1. Nb12 Ni1 Si5 [I422, no. 97]: r2SCAN net magnetic moment μ 0.00 Bohr magnetons per atom
2. C1 Hf1 O32 Sc7 V7 [Cm, no. 8]: r2SCAN net magnetic moment μ 0.00 Bohr magnetons per atom
3. Al1 In1 Te2 [P6$_3$mc, no. 186]: r2SCAN+rVV10 net magnetic moment μ 0.00 Bohr magnetons per atom
4. H5 Ni2 Zr2 [Amm2, no. 38]: r2SCAN net magnetic moment μ 0.00 Bohr magnetons per atom
5. ScGa2RhO6 [P21/m]: r2SCAN net magnetic moment μ 0.00 Bohr magnetons per atom
6. BaSc15C10 [Im-3m]: r2SCAN (remark: the magnetic order is undecided) net magnetic moment μ 0.04 Bohr magnetons per atom
7. Mg5Ag9 [Pmma]: r2SCAN net magnetic moment μ 0.00 Bohr magnetons per atom
8. Y5AlTe4 [C2/m]: r2SCAN net magnetic moment μ 0.00 Bohr magnetons per atom
9. BaScHf2N4 [R-3m]: r2SCAN net magnetic moment μ 0.00 Bohr magnetons per atom
10. Ca1 Cd1 O2 [I4$_1$/amd, no. 141]: r2SCAN net magnetic moment μ 0.00 Bohr magnetons per atom
11. Ti2Sb3Se2S2 [P-1]: r2SCAN+D4 net magnetic moment μ 0.00 Bohr magnetons per atom
12. Ba1 Ge1 N8 Si5 [Cc, no. 9]: HSE06 net magnetic moment μ 0.00 Bohr magnetons per atom
13. Fe2 Ge1 Si1 [P4/mmm, no. 123]: r2SCAN net magnetic moment μ 0.00 Bohr magnetons per atom [experiment: FeSi0.5Ge0.5 (alloy, cubic FeSi type, P213): saturation moment per atom = 0.1 μB (polycrystal, 5 K, spontaneous moment, SQUID magnetometry)]
14. Ge1 Mg1 Ra1 [P4/nmm, no. 129]: r2SCAN net magnetic moment μ 0.00 Bohr magnetons per atom
15. Cu3 Pd1 [P6$_3$/mmc, no. 194]: r2SCAN net magnetic moment μ 0.00 Bohr magnetons per atom
16. Eu3 F7 [P6$_3$/m, no. 176]: r2SCAN (remark: the magnetic order is undecided) net magnetic moment μ 2.00 Bohr magnetons per atom
17. Cu5S3 [C2/m]: PBEsol net magnetic moment μ 0.00 Bohr magnetons per atom
18. O6 Ra4 Th1 [R$\bar{3}$c, no. 167]: r2SCAN net magnetic moment μ 0.00 Bohr magnetons per atom
19. S5 Se1 Si3 [C2/m, no. 12]: r2SCAN+rVV10 net magnetic moment μ 0.00 Bohr magnetons per atom
20. Nb2Ga2GeSi [Cmcm]: r2SCAN net magnetic moment μ 0.00 Bohr magnetons per atom
21. KTlCS3 [Cc]: r2SCAN+rVV10 net magnetic moment μ 0.00 Bohr magnetons per atom
22. La8GaTa6TcO32 [P1]: r2SCANh net magnetic moment μ 0.00 Bohr magnetons per atom
23. AuGa6Br6Cl5 [P1]: rev-vdW-DF2 net magnetic moment μ 0.00 Bohr magnetons per atom
24. Ba3 O8 Ti2 [C2/m, no. 12]: r2SCAN+U+rVV10 net magnetic moment μ 0.00 Bohr magnetons per atom
25. O32 Ti13 Zn6 [P2/m, no. 10]: HSE06 net magnetic moment μ 0.00 Bohr magnetons per atom
26. α-ferric oxide: r2SCANh net magnetic moment μ 0.00 Bohr magnetons per atom [experiment: saturation moment per atom = 0.002 μB (α (hematite), in a saturating field, along perpendicular to [111], weak ferromagnetic moment of canted antiferromagnet)]
27. B6 In1 Nb2 Sn1 Ti2 [P3m1, no. 156]: r2SCAN net magnetic moment μ 0.00 Bohr magnetons per atom
28. takedaite (calcium orthoborate): r2SCAN net magnetic moment μ 0.00 Bohr magnetons per atom
29. C1 Li1 Sc2 [P3m1, no. 156]: r2SCAN (remark: the magnetic order is undecided) net magnetic moment μ 0.21 Bohr magnetons per atom
30. As1 Ca1 Mg2 P1 [P3m1, no. 156]: r2SCAN net magnetic moment μ 0.00 Bohr magnetons per atom
31. Gd5 O12 Ru2 [C2/m, no. 12]: r2SCAN net magnetic moment μ 0.00 Bohr magnetons per atom
32. Tm5PdGe2 [Cmcm]: revTPSS (remark: 4f moments left out) net magnetic moment μ 0.00 Bohr magnetons per atom